Calculated properties

Calculations on La3B2N4 [No. 71] (crystal structure from r²SCAN, cell edges a, b, c in order of increasing length) with PBEsol + Boltzmann transport with a constant mean free path (remark: not checked against measurements) yield a Δρ⊥/ρ0 (orbital, averaged over three axes, Bλ = 100 T·nm) of 0.41 %, a Δρ⊥/ρ0 (orbital, averaged over three axes, Bλ = 1000 T·nm) of 15 %, an orbital Δρ∥/ρ0 averaged over three axes at Bℓ = 100 T·nm of 0.081 % and an orbital Δρ∥/ρ0 averaged over three axes at Bℓ = 1000 T·nm of 4.5 %.
Calculations on a Mn-on-Ga substitution (Mn_{Ga}) in ZnInGaO4 (indium gallium zinc oxide) [No. 160] with DFT-HSE06 (remark: this charge state isn't settled) yield a shortest Mn–O separation, defect charge +4 of 1.72 angstrom, an off-center displacement of Mn (charge state +4) of 0.01 angstrom, a shortest Mn–O separation, defect charge +1 of 1.81 angstrom, an off-center displacement of Mn (charge state +1) of 0.05 angstrom, a shortest Mn–O separation, defect charge 0 of 1.90 angstrom and an off-center displacement of Mn (charge state 0) of 0.01 angstrom.
Calculations on the reaction C2H6ClOSi* + H* → C2H7ClOSi at a full inhibitor layer of dichlorodimethylsilane (bound by SiMe2Cl2 + H* → SiC2H6Cl* + HCl; 3.6 per nm²) on amorphous Al2O3 with 7.2 OH/nm² (in-plane cell area 1.11 nm²) with transition-state theory on ωB97M-V//r²SCAN+rVV10 (remark: r2SCAN+rVV10 missed its lab check on layers' densities and losses; one patch of a glass that a learned potential made; the loss may only thin the layer; the slab has a lower form) yield a base-10 logarithm of the per-site net rate in s⁻¹ at 150 °C, assuming no competing reactions of 2.5, a base-10 logarithm of the per-site net rate in s⁻¹ at 250 °C, assuming no competing reactions of 5.6, a base-10 logarithm of the per-site net rate in s⁻¹ at 350 °C, assuming no competing reactions of 7.3 and a base-10 logarithm of the per-site net rate in s⁻¹ at 450 °C, assuming no competing reactions of 8.2.
With binary-encounter-Bethe (BEB) theory on Hartree-Fock orbitals with an ωB97M-V threshold, we obtain for gaseous IrClBr2 (name: dibromochloroiridium) (remark: not checked against measurements; Hartree-Fock's electronic state may differ from DFT's) a 10 eV total electron ionisation (EI) cross-section of 0.0334 Å², a 12 eV total electron ionisation (EI) cross-section of 0.358 Å², a 15 eV total electron ionisation (EI) cross-section of 2.18 Å², a 20 eV total electron ionisation (EI) cross-section of 5.90 Å², a 30 eV total electron ionisation (EI) cross-section of 10.7 Å² and a 50 eV total electron ionisation (EI) cross-section of 14.4 Å².
With DLPNO-CCSD(T)/CBS//B3LYP-D4 plus ωB97M-V/SMD solvation, we obtain for the breaking of the silicon–silicon bond in SiH3-SiH3 (a molecular model of silicon) by the H2F3⁻ ion in water (3 additional explicit water molecules, 1 M etchant, associative mechanism) (remark: this method missed its lab check) a Gibbs energy change ΔG for forming the prereaction complex from the separated reactants at 25 °C of 30.6 kJ/mol, a Gibbs energy change at 25 °C on going from the separated reactants to transition state 1 (Si-F formation accompanied by 2 H transfers) of 83.8 kJ/mol, a free energy ΔG of the reaction intermediate referenced to infinitely separated reactants (adduct, 25 °C) of 73.3 kJ/mol, a Gibbs free energy change from the separate reactants to transition state 2 (Si–Si bond rupture with 2 H transfers) at 25 °C of 103.6 kJ/mol and a ΔGPC relative to isolated reactants (T = 25 °C) of -69.2 kJ/mol.
With B2GP-PLYP-D3(BJ)//ωB97X-D3(BJ), we obtain for the CHF2CHF⁺ + H + 2e⁻ channel in electron ionization of gaseous CH2FCHF2 (parent molecule: 1,1,2-trifluoroethane) (remark: this method's mean absolute error is over its lab check's limit) a thermochemical threshold at 0 K of 13.48 eV.
Calculations on the gas-phase dissociative electron attachment e⁻ + P(iPr)Cl2 → PCl2 + iPr⁻ with CCSD(T)//ωB97X-D3(BJ) (remark: not checked against measurements) yield a thermochemical threshold at 0 K of 3.09 eV.
With PBE0-D3(BJ)/SMD//B3LYP-D4, we obtain for the aqueous-phase reaction between H2O2 and Ge(OH)3(OSiH3) forming Ge(OH)3(OOH) and SiH3(OH) (undissociated solutes at 1 mol L⁻¹ in pure water, no explicit solvent molecules) (remark: checked against only a few measurements) a Gibbs free energy of reaction at 25 °C of 22.5 kJ/mol.
With RPBE//r²SCAN+rVV10, we obtain for the etch step (*O)SiF3 + HF(g) + H2O(g) → *OH + H2O(g) + SiF4(g) (HF breaking the last Si-O back bond, with H2O as the proton's relay; once the site has reacted with 1 HF) on (0001)-oriented α-quartz (SiO2) with surface fluorine at an areal density of 9.7 atoms/nm² (A_cell = 1.44 nm²) (remark: not checked against measurements) an energy change on co-adsorbing the two unreacted molecules (negative means bound) of -0.27 eV, an energy of the separated products relative to the separated reactants of -0.72 eV, a final-state energy relative to the separated reactants (products still adsorbed) of -0.77 eV and an E_des (both gaseous products together) of 0.05 eV.
Calculations on the product complex (PC) for Pt(CH2CHCH2)2 + HCl → Pt(CH2CHCH2)Cl + CH3CHCH2 (protolysis, gas phase) (multiplicity = 1) with ωB97X-D3(BJ) yield a length of the Pt–C bond that is cleaved in the reaction of 2.19 angstrom, a Mayer bond order of the Pt–C bond broken in the reaction of 1.06, a length of the H–Cl bond that is cleaved in the reaction of 3.85 angstrom, a Mayer bond order of the H–Cl bond broken in the reaction of 0.00, a r_Pt–Cl (bond formed during the reaction) of 2.33 angstrom and a Mayer bond order of the Pt–Cl bond formed in the reaction of 0.75.
Calculations on OsSi (osmium monosilicide) [No. 221] with DFT-r2SCAN (remark: not checked against measurements) yield a contribution of closed electron sheets to the total Fermi surface area of 68 % and a closed hole pockets, proportion of FS area of 32 %.
With ωB97M-V/SMD//B3LYP-D4, we obtain for the third intermediate in the aqueous cleavage of the Si-N bond of Si(NH2)(OH)2-NHSiH3 (a cluster model of silicon nitride) by water (3 further explicit waters, in pure water, associative path; at this point: adduct) a Si–N(leaving group) Wiberg bond index of 0.35, an IAO partial charge of the central Si of 1.81 e and an IAO atomic charge on the departing N atom of -0.94 e.
Calculations on wurtzite GaN with Lu on 16.7% of the cation sites ((0001) film at -2% biaxial strain, one quasi-random Ga40Lu8N48 cell) with r²SCAN+rVV10 yield a mass density of 7.143 g/cm^3, an effective IR-active phonon frequency for E ⊥ c of 555 1/cm and an effective polar phonon frequency along c of 514 1/cm.
Calculations on Zn_i at the 90° As-core Shockley partial in GaAs (gallium arsenide) [No. 216] (Burgers vector 1/6⟨112⟩, line along ⟨110⟩, glide plane (111), core structure: glide set, with the double-period reconstruction, one defect per 16.0 Å of line) with DFT-r2SCAN (remark: not checked against measurements) yield a Fermi level above the bulk VBM at which the defect in the bulk changes between charge states +2 and 0 of 0.55 eV.
Calculations on dissociative electron attachment to gas-phase Sc(OH) giving OH⁻ and Sc with PBE0-D3(BJ)//ωB97X-D3(BJ) (remark: not checked against measurements) yield a thermochemical threshold at 0 K of 3.29 eV.
Calculations on MoOBr4 adsorbed on Si-terminated hexagonal MoSi2(10-11) with rev-vdW-DF2 (remark: this method missed its lab check on binding energies; the surface itself rearranges) yield a Gibbs adsorption energy within the harmonic approximation at 200 °C and 10 Pa of -1.99 eV, a Gibbs adsorption energy within the harmonic approximation at 300 °C and 10 Pa of -1.70 eV and a Gibbs adsorption energy within the harmonic approximation at 400 °C and 10 Pa of -1.41 eV.